Simulation summary

According to PBEsol on HSE06 geometries, Nb on Zr's site next to Si on Zr's site in monoclinic ZrO2 (P21/c) (charge 0, spin 1/2, about C1 symmetry, nucleus: Zr with 7 O at 2.03 to 2.36 Å, 3.5 Å from the atom with the most spin) (remark: not checked against measurements) has a ⁹¹Zr quadrupole coupling constant CQ of -50.5 MHz.